First-principles data

AsCuInO5 (P42/m, No. 84) by r2SCAN+rVV10 -> density ρ 6.27 g/cm^3, energy relative to competing phases 91 meV per atom, cohesive energy per atom 4.37 eV atom⁻¹
FeNb11O12 (I4/mmm, No. 139) by r2SCAN -> density ρ 7.11 g/cm^3, energy relative to competing phases 59 meV per atom, cohesive energy per atom 6.71 eV atom⁻¹, DOS at the Fermi level 0.34 per eV per atom